Compound	Space group	Case	Method	Remark	Result
the aqueous cleavage of the B-O bond of B(OH)2-OPO(OH)2 (a cluster model of borophosphosilicate glass) by H3PO4	-	3 further explicit waters, etchant at 1 mol/L, associative path	r2SCAN-D4/SMD//B3LYP-D4	this method missed its lab check	complexation free energy at 25 °C (reactant complex minus separated reactants) -13.6 kJ mol⁻¹; Gibbs free energy of the first transition state (B-O bond formation and 2 H transfers) relative to the separated reactants at 25 °C 5.7 kJ mol⁻¹; relative free energy ΔG of the adduct IM1 at 25 °C (separated reactants taken as zero) -21.5 kJ mol⁻¹; relative Gibbs energy of TS2 (hydrogen transfer, 25 °C, separated reactants as zero) -26.8 kJ mol⁻¹; ΔG of the second intermediate vs. separated reactants (adduct, 25 °C) -21.4 kJ mol⁻¹; free energy of the third transition state (B-O bond breaking with hydrogen transfer) with respect to the isolated reactants at 25 °C -0.2 kJ mol⁻¹
Ti2AlC	P63/mmc	Nb migration by the vacancy mechanism, on Al's site, paired with a vacancy of Al	optB86b-vdW on r2SCAN geometries	the same calculation in r2SCAN missed its lab check; an upper bound	activation energy for diffusion with a frozen-in vacancy concentration 0.55 eV
non-crystalline ZrSiO4	-	reaction Zr-O + NH3 → Zr-NH2 + H-O of one molecule with one Zr-O bond, one site chosen for a low-lying TS, d(Zr–O) = 1.98 Å, ∠Zr–O–Zr = 103°, 6 O on the attacked Zr, 2 Zr on the leaving O	r2SCAN+rVV10	not checked against measurements; a learned potential made the glass; other bonds change too; the search is unsure in glasses with a metal	ΔE(free molecule + empty glass → pre-reaction complex) -1.24 eV
indium zinc oxide (amorphous, 5 In per 1 Zn)	-	O atom (neighbours Zn at 2.00 Å (which has 4 O), In at 2.14 Å (5 O), In at 2.19 Å (5 O), In at 2.23 Å (7 O)), defect-free quenched configuration #3, spectral broadening 1 eV, measured ZnO peak used as the energy calibration standard	r2SCAN with a full core hole	such values missed their lab check; a learned potential made the glass	oxygen K-edge XAS onset (0.25 Mb cross-section threshold) 531.72 eV; centroid energy of the O K-edge absorption spectrum between 528 and 548 eV 538.39 eV; 1st peak energy in O K-XANES (of 4 peaks) 533.6 eV; O K-edge NEXAFS peak energy (2nd peak out of 4) 536.0 eV; energy position of peak 3 of 4 in the O K-edge absorption spectrum 538.4 eV; O K-edge XANES peak energy (peak 4 of 4) 546.7 eV
a-InGaZnO4 with 6.9 surface OH sites per nm²	-	band of the antisymmetric deformation of CH3 bonded to C (2 modes per cell) at the reacting site before the step O-H* + O-ZnEt* → (O)2Zn* + C2H6 (earlier: ZnEt2 binds at O-H and loses Et as C2H6), 1.2 nm² surface cell	rev-vdW-DF2	such values missed their lab check in r2SCAN+rVV10; one small patch, and a learned potential made the glass	intensity-weighted harmonic frequency ΣI_iω_i/ΣI_i 1444 cm-1
amorphous In-Zn oxide (In:Zn = 2:1)	-	O atom (bonded to 4 In; 2.48 Å from the defect) at interstitial H (charge -1; as H on metal; nearest metals In at 1.7 Å, Zn at 1.8 Å, In at 2.1 Å, In at 3.3 Å and In at 3.4 Å)	DFT-r2SCAN	not checked against measurements; a learned potential made the glass; usually not the lowest form at this charge; without the cell's charged background, about 0.2 eV higher per unit of positive charge; with the core hole its sign may differ	O 1s binding energy shift in the initial-state approximation, relative to the O mean in the pristine film -0.30 eV; initial-state oxygen 1s core-electron binding energy minus that of the same atom without the defect -0.45 eV
amorphous In-Ga-Zn oxide (In:Ga:Zn = 2:1:1)	-	O atom (bonded to 4 In at 2.06 to 2.23 Å), defect-free, quenched sample 8	LAK on r2SCAN geometries	such values missed their lab check; a learned potential made the glass	¹⁷O QCC (C_Q) 2.00 MHz
cubic diamond (C)	-	Si-vacancy complex (V(C)–Si(C)), charge 0, spin 1, about D3d symmetry, nucleus: C with 4 C at 1.54 to 1.56 Å, 2.49 Å from the atom with the most spin, mean of 6 alike	DFT-HSE06	-	smallest-magnitude principal component of the carbon-13 HFC tensor 2.57 MHz; middle principal component of the carbon-13 HFC tensor (ordered by magnitude) 2.60 MHz; largest-magnitude principal value of the ¹³C hyperfine tensor 5.90 MHz; core polarisation term of the ¹³C isotropic HFCC -1.12 MHz
O vacancy close to the o-Hf0.5Zr0.5O2(100)/a-SiO2 heterointerface	-	0.7 Å into the orthorhombic Hf0.5Zr0.5O2 from interface 1, at a site bonded to 1 Hf + 1 Zr, Fermi level at the VBM of orthorhombic Hf0.5Zr0.5O2, against O2 molecules	HISS	one site in one model; a lower state of another sort isn't counted; not checked against measurements	E_form(q = +2) -3.83 eV
gallium zinc oxide (amorphous, 1 Ga per 5 Zn)	-	Ga atom (bonded to 4 O; 3.43 Å from the defect) (the higher in coupling of 2 such) at interstitial H (charge -1; as a hydroxyl; nearest metals Ga at 2.3 Å, Zn at 2.6 Å, Zn at 2.7 Å, Ga at 2.7 Å and Ga at 3.4 Å)	LAK on r2SCAN geometries	such values missed their lab check; a learned potential made the glass; metals trap two of the electrons, and in HSE06 such forms are almost never as stable as charge +1	NQCC C_Q for Ga-71 11.7 MHz
cubic O3Y2	Ia-3	N–Ge defect pair (N(O)–Ge(Y)), charge +3, spin 1/2, on the Y site with 6 O at a mean 2.28 Å, about C1 symmetry, nucleus: Ge with 4 O at 1.85 to 1.94 Å and 1 N at 1.90 Å, part of the defect, 1.9 Å from the atom with the most spin	PBEsol on HSE06 geometries	-	nuclear quadrupole coupling constant CQ of ⁷³Ge -9.69 MHz; net spin within the atom's Voronoi cell -0.003 electrons
pristine tantalum (110) substrate	-	N atom (in C6H18HfN3; bonded to 2 C and Hf, and to Ta of the surface; one of 2 alike) of the adsorbed product of the step Hf(NMe2)4 → Hf(NMe2)3* + NMe2*, adsorbed at an areal density of 0.81/nm²	r2SCAN ΔSCF on r2SCAN+rVV10 geometries	not checked against measurements; the product may have lower forms	N 1s core-level shift relative to N bonded to 2 C and Hf in gas-phase Hf(NMe2)4 (adsorbate-free surface's work function added) 0.62 eV; initial-state term of the nitrogen 1s core-level shift (CLS) after adding the adsorbate-free surface's work function, taking nitrogen bonded to 2 C and Hf in an isolated Hf[N(CH₃)₂]₄ molecule as zero 2.71 eV; final-state (screening) part of the N 1s shift (relative to N bonded to 2 C and Hf in gaseous Hf(NMe2)4, after adding the adsorbate-free surface's work function) -2.09 eV
clean (100) surface of TiN	-	surface N atom (bonded to 5 Ti, and to In of the adsorbate; 0.1 Å below the adsorbate-free surface's top heavy atom) beside the adsorbed product of the step InMe3 → InMe2* + Me*, adsorbed at an areal density of 0.86/nm²	PBEsol ΔSCF on r2SCAN+rVV10 geometries	its lab check passed, but had no case like this; the product may have lower forms	binding energy of the N 1s photoemission line (zero at the Fermi level, calibrated using one measured line) 397.13 eV; N 1s chemical shift referenced to the substrate's own N 1s line -0.30 eV
bare monoclinic ZrO2(-111)	-	ordered monolayer of the thiol C12H23F3S (R-SH → RS* + H*, R = 12,12,12-trifluorododecyl, H* on a surface anion)	BEEF-vdW on rev-vdW-DF2 geometries	this kind of calculation missed its lab check; at one density or more, protons moved, so the layer isn't quite the equation's product	packing density with the lower energy per molecule (2.25 vs. 4.51) 2.25 molecules/nm²
a-Al2O3 on a-SiO2	-	Si atom (bonded to 1 H at 1.48 Å and 4 O at 1.70 to 1.78 Å; bonded to the added H; 4.1 Å into the amorphous SiO2 from the interface) at interstitial H (charge -1; 4.5 Å into the amorphous SiO2 from the interface) in a stack	PBEsol ΔSCF on HSE06 geometries	atoms' shifts narrowly missed their lab check; one small model of the interface; the frozen core made Si's shifts 12% too large in test molecules	Si 2p CLS vs. mean BE inside defect-free a-SiO2 -2.34 eV; initial-state component of the Si 2p binding-energy shift, referenced to the average peak position inside the pristine a-SiO2 -2.05 eV; Si 2p CLS, screening part (ref. mean line inside defect-free a-SiO2) -0.29 eV
WCl5/CH3-covered tetragonal WSi2(112) (Si-terminated, 4.8 CH3/nm²)	-	supercell area of 1.24 nm²	rev-vdW-DF2	this method missed its lab check on clean surfaces; an adsorbed state may be short-lived; it binds differently on the clean surface	adsorption energy difference from the bare surface (positive if weaker) 2.25 eV
β-Si3N4(10-10) with 4.5 NH2/nm² and 4.5 NH/nm²	-	band of the Si-N stretch of NH2 bonded to Si (2 modes per cell) at the reacting site after the step N-H* + HfCl4 → N-HfCl3* + HCl, 1.3 nm² surface cell	r2SCAN+rVV10	such values missed their lab check in r2SCAN+rVV10; the product may have lower forms	min. harmonic freq. in the band 800 cm-1; harmonic wave number of the uppermost mode in the band 814 cm-1
interstitial O atom in the vicinity of the a-HfO2/a-Al2O3 interface	-	5.1 Å deep in the amorphous Al2O3 measured from interface #2, number of bonds: 2 to O for charge +2 e, 3 to Al for charge -2 e	DFT-HSE06	one site in one model; includes a wider rearrangement of the stack; the defect moves or rebonds away from this site; not converged with the cell's size; this method missed its lab check	defect level (0/-2) above EV of a-HfO2 1.29 eV; energy from the 0/-2 transition level up to the amorphous HfO2 CBM 4.27 eV; defect level (0/-2) above EV of a-Al2O3 1.15 eV; energy from the 0/-2 transition level up to the amorphous Al2O3 CBM 4.29 eV
3C-CSi	-	C-site O, charge state +2	HSE06 (partly with r2SCAN force constants) + T-matrix	not checked against measurements; the defect's scattering is probably a little low; a charged defect's resonance can depend on the cell's size	first (lowest) phonon-scattering resonance frequency, from phase shifts, whether sharp or broad 6.3 THz
AlF3···CH3C(O)OH reactant complex on the gas-phase protonolysis pathway to Al(CH3C(O)O)F2 + HF	-	2S+1 = 1	r2SCAN-D4//ωB97X-D3(BJ)	not checked against measurements	enthalpy minus the summed enthalpies of the isolated reactants, all at 298 K -181.5 kJ mol⁻¹
adsorbed cyclo[CH(SiCl)CHCHCHCH] on ScSi(010) with Sc/Si termination (lattice axes ordered c < a < b)	-	-	rev-vdW-DF2	this method missed its lab check; some starts fell apart, so it may be short-lived	E_form using HCl, SiH4, CH4 and H2 gases as references 4.06 eV
MoP	P-6m2	free-standing (11-20) nanofilm (thickness 1.13 nm), slab of 7 atomic layers, ordered O adlayer (5.6 atoms/nm²) on the top surface	PBEsol on rescaled r2SCAN geometries	this method missed its lab check on elements' work functions	work function Φ averaged over both faces 5.38 eV
one Cr adatom at the triangular-microfaceted B step of the Pt(111) surface	-	-	DFT-PBEsol	-	total-energy difference, adatom at the base of the step minus adatom on the terrace -0.806 eV
the gas-phase protolysis WH(O)2Cl + H2 → WH2(O)2 + HCl	-	-	transition-state theory with Eckart tunneling on CCSD(T)//ωB97X-D3(BJ)	the same calculation in ωB97M-V missed its lab check on rates; its basis overbinds saddles with such heavy atoms, so the barrier is probably too low	log₁₀[k∞(100 °C)/(cm³ molec⁻¹ s⁻¹)] -31.5; log₁₀[k∞(200 °C)/(cm³ molec⁻¹ s⁻¹)] -27.4; log₁₀[k∞(300 °C)/(cm³ molec⁻¹ s⁻¹)] -24.7; log₁₀[k∞(400 °C)/(cm³ molec⁻¹ s⁻¹)] -22.8
reactant-side complex on the gas-phase pathway from Si(OCH3)3(CH2CH2CH3) + cyclo[NHSiH2NHSiH2] to Si(OCH3)2(CH2CH2CH3)(NHSiH2NHSiH2OCH3)	-	singlet; second reactant: a molecular model of a silazane ring of two Si; surface modeled: silicon nitride	ωB97X-D3(BJ)	-	Si–O distance (bond broken in the reaction) 1.64 Å; Mayer bond index of the Si-O bond that the reaction cleaves 1.13; Si–N distance (bond broken in the reaction) 1.73 Å; Mayer bond index of the Si-N bond that the reaction cleaves 1.04; silicon–nitrogen distance for the bond that the reaction forms 3.42 Å; Mayer bond order (MBO) of the Si–N bond created during the reaction 0.03
AsGa	-	H–O defect pair (H(i)–O(As)), charge +2, Cs symmetry, local vibrational mode: the highest of 5, mainly a stretch of O-H	DFT-r2SCAN	-	1D anharmonic fundamental frequency along this mode 3408 cm-1; first overtone ν02 (anharmonic) 6606 cm-1; anharmonic v = 0 → 1 transition wavenumber on deuteration (H → D) 2521 cm-1; frequency ratio r = ω_H/ωD including anharmonicity 1.352; relative anharmonic shift from the harmonic wavenumber -5.4 %
tetragonal (P42/nmc) Hf0.5Zr0.5O2 with Al on 3.12% of the cation sites, Gd on 3.12% of the cation sites and compensating vacancies on 1.56% of the O sites	-	stress-free, one quasi-random Hf15Zr15AlGdO63 cell	DFT-PBEsol	not checked against measurements	shortest edge length of the pseudo-cubic unit cell 5.068 Å; intermediate pseudo-cubic cell parameter 5.070 Å; longest pseudocubic lattice parameter 5.171 Å
GaN	P63mc	Cu on Ga's site at the threading edge (a-type) dislocation, Burgers vector 1/3⟨11-20⟩, line along [0001], glide plane (1-100), core structure: 8 ring, one defect per 10.4 Å of line	DFT-r2SCAN	this method missed its lab check in Si; the clean core has a lower form, which was corrected for	defect–dislocation binding energy for q = -1, positive for attraction 1.69 eV; defect–dislocation binding energy for q = 0, positive for attraction 1.92 eV; defect–dislocation binding energy for q = -2, positive for attraction 1.93 eV
iridium incorporated at one Al lattice site 4.0 Å beneath the Al3Ta(110) surface (Al-terminated)	-	-	r2SCAN+rVV10 on rescaled rev-vdW-DF2 geometries	the same calculation in rev-vdW-DF2 missed its lab check on pure metals	E_f(Ir_Al) with respect to solid Ir and Al 0.65 eV
S at the Σ = 5 (310)[001] symmetric tilt grain boundary in bcc W	-	number of solute atoms per unit GB area = 1.26 nm⁻²	DFT-r2SCAN	this method missed its lab check	segregation energy at the most stable site, relative to the most stable site in bulk W (negative = bound) -3.02 eV
MgZn7Se8	F-43m	Be on Zn's site, an ordered alloy, on the 24g site with 4 Se neighbours at a mean 2.46 Å	DFT-r2SCAN	-	Bader charge of the Be atom in charge state 0 1.64 e
F-covered AlN(0001) (3 F per 4 topmost Al)	-	surface Al atom (bonded to 3 N, and to F of the adsorbate; 1.8 Å below the adsorbate-free surface's top heavy atom; one of 2 alike) beside intact adsorbed WF6, adsorbed at an areal density of 1.00/nm²	HSE06 ΔSCF on r2SCAN+rVV10 geometries	its lab check passed, but had no case like this; the slab has an unscreened polarization field; the slab's own field lowers the top's lines by roughly 0.55 eV against the substrate's; its calibration, in a metal, may not carry over; a bond of the surface opens	binding energy Eb of the aluminum 2p3/2 level with respect to the vacuum level of the surface without adsorbates (calibrated to one measured line) 80.59 eV